Simulation summary

crystal, space group, case, method, remark, formation energy [eV/atom]
HfNb2C3, C2/m, "ordering with C2/m symmetry, 44% of pairs unlike", PET-OMAD-S (machine-learned potential), -, -0.79
AuAsTe2, P3m1, -, GGA-PBE, -, 0.09
BaNiO3-type barium zirconium selenide, -, -, GGA-PBE, doubtful: it includes the strain energy of another functional's geometry, -1.62
Fe2PtPd, Cmmm, -, SevenNet-0 (machine-learned potential), -, -0.17
As2Sb2Se3Te3, C2/m, -, MACE-MPA-0 (machine-learned potential), -, -0.10
TiTaS4, P-3m1, -, MACE-MPA-0 (machine-learned potential), doubtful: it includes the strain energy of another functional's geometry, -1.15
NbReS2Se2, P-6m2, -, rev-vdW-DF2, -, -0.70
InCrCN, P4/mmm, -, rSCAN, doubtful: it includes the strain energy of another functional's geometry, 0.56
LaAgO3, Pm-3m, -, GGA-PBEsol, -, -1.63
TaNbS5, I4mm, -, r²SCAN, doubtful: it includes the strain energy of another functional's geometry, -0.60
In2CTe, R-3m, -, GGA-PBE, -, 0.64
Al2TeSe, R3m, -, PET-MAD-S 1.6+D3(BJ) (machine-learned potential), -, -0.59
Hf3MoN4, Imm2, -, DFT-LDA, -, -1.77
Ta3Si5Ge8, Pmm2, -, PW91, -, 0.47
Sc5AlN6, C2/m, -, GGA-PBE, -, -1.82
Al2CS, R3m, -, DFT-LDA, -, -0.51
PZT 50/50, Pmm2, -, GGA-PBE, doubtful: it includes the strain energy of another functional's geometry, -2.35
V5B2Si T2 phase, -, -, PET-OMat-S (machine-learned potential), -, -0.69
Au3Ga, Pm-3m, -, GGA-PBEsol, -, -0.06
IrCuAl4, P4/mmm, -, GGA-PBE, doubtful: it includes the strain energy of another functional's geometry, -0.33
MgRhGe3, I4mm, -, LAK, doubtful: it includes the strain energy of another functional's geometry, -0.07
MgY2GeO6, P4/mmm, -, MACE-MPA-0 (machine-learned potential), -, -2.72
Zr3HfSe8, R-3m, -, GGA-PBE, doubtful: it includes the strain energy of another functional's geometry, -1.03
Hg8S3Se3Te2, P3m1, -, PBE+D3, -, -0.26
HfSn3S8, R-3m, -, GGA-PBE, -, -0.62
Pb2SeTe, P-4m2, -, GGA-PBEsol, -, -0.18
HfTiGeSi3, C2, -, PET-MAD-S 1.6 (machine-learned potential), -, -0.45
In3GaP2As2, Pmm2, -, GGA-PBEsol, -, -0.22
Bi2Sb2SeTe5, -, 2D sheet, GGA-PBEsol, -, -0.15
Zr6CoAlSb, P-62c, -, GGA-PBE, doubtful: it includes the strain energy of another functional's geometry, -0.46
MgSnGe2O7, C2, -, DFT-LDA, -, -2.19
Ta2Se5, P2/m, -, r2SCAN+rVV10, doubtful: it includes the strain energy of another functional's geometry, -0.44